Computed values

With r2SCAN, we obtain for the (100) surface of LaRhSi3 (I4mm) (10.6 Å film) a γ_surf of 1.20 J m⁻².